Formula	Symmetry	System	Theory	Remark	Result
amorphous In-Ga-Zn oxide (In:Ga:Zn = 2:1:2)	-	O atom (bonded to 1 In, 1 Ga and 2 Zn; 2.85 Å from the defect) at an O vacancy holding one H (charge +1; as H on metal; the missing O was bonded to 2 In and 1 Ga; nearest metals In at 2.0 Å, Ga at 2.0 Å, In at 2.1 Å, Ga at 3.2 Å and Zn at 3.6 Å)	r2SCAN meta-GGA	such values missed their lab check; a learned potential made the glass; includes a lasting rearrangement of the glass	NQCC C_Q for ¹⁷O 2.43 MHz; asymmetry parameter η of the electric field gradient tensor 0.48
AlN(10-10), with one NH2 on each top Al and one H on each top N	-	C atom (in C2H5Zn; bonded to 3 H and C) of the adsorbed product of the step N-H* + ZnEt2 → N-ZnEt* + C2H6, coverage 1.08 per nm²	HSE06 ΔSCF on r2SCAN+rVV10 geometries	not checked against measurements; the product may have lower forms	carbon 1s binding-energy shift relative to gas-phase Zn(C2H5)2 C bonded to 3 H and C -1.19 eV
amorphous GaZnO_x (Ga/Zn = 1/1)	-	Ga atom (bonded to 4 O; 2.52 Å from the defect) at interstitial H (charge -1; as H on metal; nearest metals Ga at 1.6 Å, Zn at 2.2 Å, Ga at 2.5 Å, Zn at 2.9 Å and Zn at 3.0 Å)	LAK on r2SCAN geometries	such values missed their lab check; a learned potential made the glass; usually not the lowest form at this charge	C_Q (e²qQ/h) of ⁷¹Ga 22.6 MHz
layered hexagonal (held flat) AlN with Zn on 4.17% of the cation sites and Sn on 4.17% of the cation sites	-	stress-free, one quasi-random Al44Zn2Sn2N48 cell	r2SCAN meta-GGA	not checked against measurements	cell parameter a 3.311 angstrom; c 4.212 angstrom
Si-I	-	In on a lattice site paired with S on a lattice site (In_Si–S_Si), overall spin moment 0 μB when the defect charge is +1, 1 μB when it is 0	HSE06 hybrid DFT	-	configuration-coordinate difference ΔQ between the q = +1 and q = 0 equilibrium geometries 1.13 amu^½ Å; peak atomic displacement for the +1/0 charge-state pair 0.08 angstrom
hydroxylated monoclinic HfO2(001), with 7.6 bridging OH per nm², then modified (added HCl: 5.7 per nm²)	-	recoil ejection of H2O from the surface, H2O launched as a whole along the outward normal, its O having 1 bond to surface Hf and lying 1.14 Å below the outermost atom, 1.06 nm² surface cell, T = 0 K	r2SCAN meta-GGA	on a coarse k-mesh that may miss the band edges	calculated pre-kick E_gap of the slab 4.31 eV
amorphous GaZnO_x (Ga/Zn = 1/5)	-	Zn atom (bonded to 4 O at 1.95 to 2.05 Å), quenched structure 5, no defects	r2SCAN meta-GGA	such values missed their lab check; a learned potential made the glass	⁶⁷Zn quadrupolar coupling constant C_Q 22.4 MHz; asymmetry parameter η of the electric field gradient tensor 0.86
fourth transition state in the aqueous cleavage of the Si-O bond of Si(NH2)3-OSiH3 (a cluster model of silicon oxynitride) by HF with H3PO4	-	3 further explicit waters, etchant at 1 mol/L, its parts already together, associative path; at this point: Si-O forms and H transfer	ωB97M-V/SMD//B3LYP-D4	-	Wiberg index of the scissile Si–O bond to the leaving group 0.74; IAO-derived charge of the silicon center 1.87 e; partial charge on the leaving oxygen from intrinsic atomic orbital analysis -1.01 e; Wiberg index for the partially formed Si-O bond 0.05
ZrB2	P6/mmm	dissolved Li, rich limits set by the pure elements or spontaneous vacancies, ignoring other compounds	optB86b-vdW on r2SCAN geometries	the same calculation in r2SCAN missed its lab check; may not be converged with the cell's size; this route is in doubt	equilibrium activation energy for diffusion by the Zr vacancy mechanism, relative to its most stable site (Zr-rich limit) 10.29 eV; activation energy for Zr-vacancy-mediated diffusion at equilibrium under B-rich conditions, referenced to the most stable site 7.13 eV
ScF3(100) surface at its five-coordinated site	-	ligand transfer F* + HCl → Cl* + HF, which hands Cl to a top Sc atom (originally bonded to 5 F), cell area 1.62 nm²	RPBE//r2SCAN+rVV10	not checked against measurements	energy of the most stable bound state found, relative to the separated reactants -0.47 eV; reaction energy from the most strongly bound state found to the separated products 0.80 eV
AlN (wurtzite), Ca content 16.7% and Zr content 16.7% of cation sites	-	(0001) film under -1% biaxial strain, one quasirandom Al32Ca8Zr8N48 supercell, lowest of the unconstrained polarization-reversal paths found, 48 f.u. reversed	r2SCAN+rVV10	-	transition-state cell volume normalised by the number of cation sites 24.36 Å3; transition-state c/a ratio 1.605; calculated E_g (at the transition state) 2.30 eV
unmodified rhodium (111)	-	ordered monolayer of the alcohol C18H38O (R-OH → RO* + ½ H2, R = octadecyl)	r2SCAN+rVV10 on rev-vdW-DF2 geometries	not checked against measurements; a small difference, which magnifies errors	reaction energy per additional molecule as coverage goes from 4.02 to 4.60 nm⁻² (negative if favourable) -1.4 eV; reaction energy per additional molecule as coverage goes from 4.60 to 5.36 nm⁻² (negative if favourable) -0.3 eV